With MACE-MPA-0+D3(BJ) (machine-learned potential), we obtain for Al2InB2N5 (Imm2, No. 44) (ε_[001] = +1.5%, uniaxial) an energy relative to the unstrained cell of 1.936 meV/atom and a uniaxial stress, positive in tension of 4.609 GPa.

Calculations on RhPtGe (F-43m) with PET-OMat-S (machine-learned potential) yield a lowest optical phonon at the zone centre (negative if imaginary) of 173.5 cm⁻¹.

Calculations on Zn3AgMg2 (R-3m, No. 166) with PBEsol+D3 yield a density of states within about 0.4 eV of the Fermi level of 0.256 states/eV per atom.

With r2SCAN meta-GGA, we obtain for CaMgZn2Al (I-4m2) (+0.75% biaxial strain in the (001) plane) a lowest optical phonon at the zone centre (negative if imaginary) of 104.9 cm⁻¹.

Calculations on NiTiGe (Pnma, No. 62) ((001) biaxial strain, ε = +1.5%) with TM yield a computed band gap of 0.00 eV.

Calculations on Al3Ga2As3Sb2 (Imm2, No. 44) with r2SCAN+SOC (remark: doubtful: it includes the strain energy of another functional's geometry) yield a formation energy of -0.40 eV/atom.

With HSE06 hybrid DFT, we obtain for Mg3Cu2In (P4/mmm) (-0.75% biaxial strain in the (001) plane) (remark: doubtful: this method may have relaxed the cell to another structure than the given one) a lowest optical phonon at the zone centre (negative if imaginary) of 66.41 cm⁻¹.

Calculations on BaSrAlTaO6 (F-43m) with B3LYP (remark: doubtful: it includes the strain energy of another functional's geometry) yield an energy of mixing from Sr2AlTaO6 and Ba2AlTaO6 in the Fm-3m structure of 8.217 meV/atom.

With r2SCAN+SOC, we obtain for SnCdPb2Te4 (P4mm, No. 99) a formation energy of -0.36 eV/atom.

Calculations on Al2Ga2InAs5 (I-4m2, No. 119) (ε_[110] = +3%, uniaxial) with GFN1-xTB (tight binding) (remark: without LO-TO splitting) yield a highest zone-center phonon frequency of 331 cm-1.

Calculations on Bi3SbSe2Te4 (R3m, No. 160) with HSE06+D3(BJ) yield a computed band gap of 0.64 eV.

Calculations on MgHg3SSe2Te (Cm) (+1.2% biaxial strain in the (100) plane) with r2SCAN meta-GGA yield an energy relative to the unstrained cell of 2.077 meV/atom and a mean in-plane stress, positive in tension of 0.946 GPa.

With r2SCAN meta-GGA, we obtain for Hf3Si2 (P4/mbm, No. 127) ((001) biaxial strain, ε = +1%) a lowest optical phonon at the zone centre (negative if imaginary) of 99.18 cm⁻¹.

Calculations on double antiperovskite Na6OSI2 with RS-DDH yield a computed band gap of 4.21 eV.

With PET-OMat-S+D3(BJ) (machine-learned potential), we obtain for β-gallium(II) selenide (P63/mmc, No. 194) ((10-10) biaxial strain, ε = +1%) a lowest optical phonon at the zone centre (negative if imaginary) of 15.71 cm⁻¹.

With r2SCAN+D3(BJ)-ATM+SOC, we obtain for AlGa2As3 (P3m1, No. 156) a volume of 22.5 Å³/atom.

Calculations on Na2K2SeTe (P4mm, No. 99) with DFT-LDA yield a lowest optical phonon at the zone centre (negative if imaginary) of 70.30 cm⁻¹.

Calculations on Pb2ScTaO6 (P4/mmm) with HSE06 hybrid DFT yield a density of 9.118 g/cm³, a mean distance to the nearest neighbour of 2.139 Å, a lattice constant a of 4.048 Å, a lattice constant c of 8.184 Å and a mean distance from the Sc site to its 6 nearest neighbours of 2.062 Å.

With PET-OMat-S (machine-learned potential), we obtain for CaLa (P-6m2) a formation energy of 0.07 eV/atom.

With DFT (PBEsol), we obtain for WAlS4 (Cmmm) (+5.4% shear strain between [100] and [001]) a mean distance to the nearest neighbour of 2.324 Å, a shortest distance from S to its first shell of neighbours of 2.267 Å and a longest distance from S to its first shell of neighbours of 2.495 Å.

With PET-OMat-S (machine-learned potential), we obtain for delafossite CoPdO2 (ε_[0001] = +1.5%, uniaxial) a lowest optical phonon at the zone centre (negative if imaginary) of 155.4 cm⁻¹.

With HSE06 hybrid DFT, we obtain for InB4NAs4 (R3m, No. 160) a computed smallest direct gap of 0.999 eV.

With HSE06 hybrid DFT, we obtain for GaLaAlCa (F-43m, No. 216) (using the CaMgLaGa cell parameters) a computed band gap of 0.00 eV.

Calculations on Mg3Ba3Sb2AsH3 (R3, No. 146) with DFT (PBEsol) yield a hole mass (harmonic mean over directions) of 0.435 m_e, a shear modulus (Hill average) of 26.25 GPa, a Young's modulus (Hill average) of 63.71 GPa, a highest zone-centre vibration of the computed cell of 941.8 cm⁻¹, an energy of mixing from BaMgAsH and BaMgSbH in the P3m1 structure of 2.594 meV/atom and a Poisson's ratio (Hill average) of 0.214.